bare bixbyite In2O3(111), surface In atom (bonded to 5 O, and to F of the adsorbate; 0.8 Å below the adsorbate-free surface's top heavy atom; one of 2 alike) beside reacted XeF2 (split into FXe (on O) and F (on In)), coverage 0.56 per nm² | r2SCAN on r2SCAN+rVV10 geometries (remark: other products may be lower) | Bader charge on In in the ground state: 1.96 e | Bader charge on In in the core-hole state, including the charge of the hole: 2.40 e | initial-state ΔBE(In 3d5/2) range across like atoms (max − min): 0.33 eV
clean InAs(110) slab, surface In atom (bonded to 3 As, and to C of the adsorbate; 0.1 Å below the adsorbate-free surface's top heavy atom) beside the adsorbed product of the step InMe3 → InMe2* + Me*, coverage 0.64 per nm² | r2SCAN on r2SCAN+rVV10 geometries (remark: the product may have lower forms) | Bader charge on In in the ground state: 0.93 e | Bader charge on In in the core-hole state, including the charge of the hole: 1.06 e
clean InP(110) slab, surface In atom (bonded to 3 P, and to O of the adsorbate; 2.5 Å below the adsorbate-free surface's top heavy atom) beside intact adsorbed O2, coverage 0.68 per nm² | r2SCAN on r2SCAN+rVV10 geometries (remark: a bond of the surface opens) | Bader charge on In in the ground state: 1.10 e | Bader charge on In in the core-hole state, including the charge of the hole: 1.29 e
cubic HfC (Fm-3m, no. 225), In diffusion by exchange with a vacancy, on Hf's site, paired with a vacancy of Hf | r²SCAN | net Bader charge of the In atom in the transition state: 0.95 e | transition-state indium magnetic moment: 0 μ_B | saddle-point relaxation volume: 5.5 Å³ | d$_{min}$(In-C) at the TS: 2.38 Å
CuAu-I ordered InGaAs$_{2}$ (P-4m2, no. 115), Be$_{Ga}$–V$_{As}$, In and Ga in alternate (001) planes (the real alloy is mostly random), charge +2 | r²SCAN | In Bader charge averaged over 2 atoms located 4.9 Å from the center of the defect: 0.70 e | Q_Ga (Bader, single atom at r = 5.0 Å from the defect centre): 0.68 e | As Bader charge averaged over 2 atoms located 5.7 Å from the center of the defect: -0.68 e